Task: estimate the HISS result for CsRbK2I4 [P2/m, no. 10].
Answer: wavenumber of the lowest-lying optical phonon at the Brillouin zone centre (negative if imaginary) 25.92 1/cm

Q: What does PBEsol give for Cu2Al [Cmmm, no. 65]?
A: The wavenumber of the lowest-lying optical phonon at the Brillouin zone centre (negative if imaginary) is 110.4 1/cm.

Q: What does PET-OMat-S (machine-learned potential) give for RuCu2Al [F-43m]?
A: The wavenumber of the lowest-lying optical phonon at the Brillouin zone centre (negative if imaginary) is 166.5 1/cm.

Task: estimate the LDA+U result for Ba2CuO2F [R-3m, no. 166].
Answer: wavenumber of the lowest-lying optical phonon at the Brillouin zone centre (negative if imaginary) 51.37 1/cm

Task: estimate the PBEsol0 result for Ga3Al2PAs4 [R3m, no. 160].
Answer: wavenumber of the lowest-lying optical phonon at the Brillouin zone centre (negative if imaginary) 49.29 1/cm

Q: What does r2SCAN+D3(BJ) give for KNaYScS4 [P2/m]?
A: The wavenumber of the lowest-lying optical phonon at the Brillouin zone centre (negative if imaginary) is 97.37 1/cm, the one-third of the trace of the high-frequency dielectric tensor is 4.949 and the long-wavelength index of refraction (isotropic average) is 2.224.

Q: What does r2SCAN give for orthorhombic PtSi [Pnma] (+3% biaxial strain in the (100) plane, other dimensions held)?
A: The wavenumber of the lowest-lying optical phonon at the Brillouin zone centre (negative if imaginary) is -39.34 1/cm.

Q: What does MACE-MPA-0 (machine-learned potential) give for Rb2TlSbO4 [Imm2, no. 44]?
A: The wavenumber of the lowest-lying optical phonon at the Brillouin zone centre (negative if imaginary) is -69.26 1/cm.

Q: What does PBEsol give for YSbO3 [R3m, no. 160] (pressurized to 1.5 GPa)?
A: The wavenumber of the lowest-lying optical phonon at the Brillouin zone centre (negative if imaginary) is 129.1 1/cm, the one-third of the trace of the high-frequency dielectric tensor is 4.148, the long-wavelength index of refraction (isotropic average) is 2.037 and the refractive index difference n_e − n_o is -0.080.

Q: What does r2SCAN give for MgCdSe2 [Cm] (at 1 GPa)?
A: The wavenumber of the lowest-lying optical phonon at the Brillouin zone centre (negative if imaginary) is 36.54 1/cm, the one-third of the trace of the high-frequency dielectric tensor is 5.167 and the long-wavelength index of refraction (isotropic average) is 2.273.

Task: estimate the PET-OMat-S (machine-learned potential) result for Co3SiAl2 [P4/mmm].
Answer: wavenumber of the lowest-lying optical phonon at the Brillouin zone centre (negative if imaginary) 139.8 1/cm

Task: estimate the PBEsol result for LiAg4H5 [I4/m, no. 87] (cell parameters taken from LiAg4F5).
Answer: wavenumber of the lowest-lying optical phonon at the Brillouin zone centre (negative if imaginary) -569.0 1/cm

Q: What does r2SCAN give for CuGa2AsS2 [I-4m2, no. 119] (+2% [100] uniaxial strain, lateral dimensions fixed)?
A: The wavenumber of the lowest-lying optical phonon at the Brillouin zone centre (negative if imaginary) is 72.05 1/cm.

Task: estimate the PBEsol result for LuPd4In [F-43m, no. 216].
Answer: wavenumber of the lowest-lying optical phonon at the Brillouin zone centre (negative if imaginary) -60.79 1/cm

Q: What does CHGNet 0.3.0 (machine-learned potential) give for GeC [P-6m2, no. 187] ((0001) in-plane biaxial strain of -3%)?
A: The wavenumber of the lowest-lying optical phonon at the Brillouin zone centre (negative if imaginary) is 49.56 1/cm.

Q: What does SevenNet-0 (machine-learned potential) give for MgY3C [Pm-3m, no. 221]?
A: The wavenumber of the lowest-lying optical phonon at the Brillouin zone centre (negative if imaginary) is 96.15 1/cm.